| compound | symmetry | system | functional | remark | result |
|---|---|---|---|---|---|
| CaSnSe3 | Pnma | - | r2SCAN+D3(BJ) | doubtful | static dielectric constant κ 39.4 |
| Au2RhRu | I-4m2 | - | LDA | - | Debye temperature Θ_D from the average sound velocity 279.1 K |
| ZnMoN2 | P63/mmc | - | LAK | - | m_h* (harmonic average over directions) 0.781 m_0 |
| Zr2NiAu | P4mm | - | SevenNet-0 (machine-learned potential) | - | formation energy from the elements -0.33 eV/atom |
| Cs5F4Cl | C2/m | +2.25% shear strain between [100] and [010] | LDA | - | calculated band gap 5.35 eV |
| Y2PdAg | P4/mmm | - | HSE06 | - | atomic volume 22.9 Å³/atom |
| Cs3LaIn2S6 | Cm | - | GGA-PBEsol | - | atomic volume 27.9 Å³/atom |
| KCaI3 | R-3 | - | HSE06 | - | calculated band gap 5.17 eV |
| CaICl | C2/m | - | r2SCAN+D3(BJ) | doubtful | m_h* (harmonic average over directions) 1.061 m_0 |
| ZnCd2STe2 | I-4m2 | - | GGA-PBEsol | without LO-TO splitting | top zone-centre optical mode 244 cm^-1 |
| Hf3Si2 | P4/mbm | +0.5% biaxial strain in the (001) plane | HSE06 | - | atomic volume 18.2 Å³/atom |
| RhLiS2 | R-3m | - | HSE06 | - | atomic volume 15.7 Å³/atom |